Calculated properties

Task: estimate the r2SCAN result for Ca2ZnSi2O7 (P-421m).
Answer: quadrupole coupling size (Zn) 3.94 MHz, highest NQR line (Zn) 1.18 MHz, field gradient Vzz (Si) 3.75 ×10²¹ V/m² and field gradient's asymmetry (Si) 0.88

Task: estimate the r2SCAN+U result for LiCoFeO4 (Imma).
Answer: quadrupole coupling size (Co) 10.4 MHz, highest NQR line (Co) 2.06 MHz, field gradient Vzz (Fe) 14.9 ×10²¹ V/m² and field gradient's asymmetry (Fe) 0.00

Q: What does r2SCAN+rVV10 give for CsRbGeTe3 (C2/m)?
A: The quadrupole coupling size (Rb) is 6.29 MHz, the highest NQR line (Rb) is 3.15 MHz, the field gradient Vzz (Ge) is -6.80 ×10²¹ V/m², the field gradient's asymmetry (Ge) is 0.74, the quadrupole coupling size (Ge) is 32.2 MHz and the highest NQR line (Ge) is 5.13 MHz.

Task: estimate the r2SCAN result for AgSnNb2S4 (P-3m1).
Answer: quadrupole coupling size (Nb) 36.4 MHz and highest NQR line (Nb) 6.07 MHz

Q: What does r2SCAN give for Ca2Pd6InB (C2/m)?
A: The quadrupole coupling size (In) is 464 MHz, the highest NQR line (In) is 77.3 MHz, the field gradient Vzz (B) is -0.18 ×10²¹ V/m², the field gradient's asymmetry (B) is 0.17, the quadrupole coupling size (B) is 0.175 MHz and the highest NQR line (B) is 0.088 MHz.

Q: What does r2SCAN+rVV10 give for Sr2ZnSbAs (P21/m)?
A: The quadrupole coupling size (Sb) is 102 MHz, the highest NQR line (Sb) is 28.3 MHz, the field gradient Vzz (As) is -9.59 ×10²¹ V/m², the field gradient's asymmetry (As) is 0.96, the quadrupole coupling size (As) is 72.1 MHz and the highest NQR line (As) is 41.3 MHz.

Q: What does r2SCAN give for CoNi2 (I4/mmm)?
A: The quadrupole coupling size (Ni) is 2.14 MHz and the highest NQR line (Ni) is 1.07 MHz.

Q: What does r2SCAN give for HgBeO2 (I-42d)?
A: The quadrupole coupling size (O) is 1.95 MHz and the highest NQR line (O) is 0.522 MHz.

Task: estimate the r2SCAN result for La2Mn2C3 (C2/m).
Answer: quadrupole coupling size (Mn) 32.4 MHz and highest NQR line (Mn) 9.30 MHz

Task: estimate the r2SCAN result for SrScSi4N7 (P63mc).
Answer: quadrupole coupling size (Sc) 1.16 MHz and highest NQR line (Sc) 0.248 MHz

Q: What does r2SCAN+U give for LiCeIn2Cl6 (C2/m)?
A: The quadrupole coupling size (In) is 27.3 MHz and the highest NQR line (In) is 4.36 MHz.

Task: estimate the r2SCAN+rVV10 result for NaCaLaCl6 (P-31c).
Answer: quadrupole coupling size (Ca) 0.634 MHz, highest NQR line (Ca) 0.136 MHz, field gradient Vzz (La) 6.04 ×10²¹ V/m², field gradient's asymmetry (La) 0.00, quadrupole coupling size (La) 30.1 MHz and highest NQR line (La) 6.45 MHz

Q: What does r2SCAN give for CuNi2SeS2 (Cmc21)?
A: The quadrupole coupling size (S) is 4.27 MHz and the highest NQR line (S) is 2.18 MHz.

Task: estimate the r2SCAN+U result for LiAc3Cr2O9 (C2).
Answer: quadrupole coupling size (Cr) 30.2 MHz and highest NQR line (Cr) 15.1 MHz

Q: What does r2SCAN give for Ba2ZnAlF9 (Pnma)?
A: The quadrupole coupling size (Al) is 1.11 MHz and the highest NQR line (Al) is 0.310 MHz.

Task: estimate the r2SCAN result for LaNiPdAl5 (Imm2).
Answer: quadrupole coupling size (Ni) 5.65 MHz, highest NQR line (Ni) 3.06 MHz, field gradient Vzz (Pd) 1.63 ×10²¹ V/m², field gradient's asymmetry (Pd) 0.18, quadrupole coupling size (Pd) 26.1 MHz and highest NQR line (Pd) 7.77 MHz